First-principles data

the aqueous cleavage of the Si-O bond of Si(OH)3-OAs(OH)2 (a cluster model of arsenic-doped oxide) by H2F3⁻, 3 further explicit waters, etchant at 1 mol/L, associative path
functional: ωB97M-V/SMD//B3LYP-D4
remark: this method missed its lab check
ΔG$_{RC}$ relative to isolated reactants (T = 25 °C): 3.4 kJ mol⁻¹
Gibbs energy of activation for TS1 measured from the separated reactants (Si-F formation and H transfer, 25 °C): 51.4 kJ mol⁻¹
relative free energy ΔG of the adduct IM1 at 25 °C (separated reactants taken as zero): 34.0 kJ mol⁻¹
G$_{rel}$ of the 2nd TS (H transfer, 25 °C, reference: reactants at infinite separation): 41.2 kJ mol⁻¹
Gibbs energy ΔG of the 2nd intermediate (addition complex) relative to the infinitely separated reactants at 25 °C: 17.2 kJ mol⁻¹
ΔG of the product complex vs. separated reactants (25 °C): -4.9 kJ mol⁻¹

Ru(10$\bar{1}$0) with 1.1 Cl/nm² on the terrace, etch step *RuO2 + *Cl → RuO2Cl(g) (the Ru is an adatom, and takes Cl from the terrace), 0.92 nm^2 surface supercell
functional: rev-vdW-DF2//r²SCAN+rVV10
remark: not checked against measurements; its electronic state is in doubt; r2SCAN+rVV10's magnetism here may be an artefact
ΔE$_{rxn}$ (to adsorbed products): 0.47 eV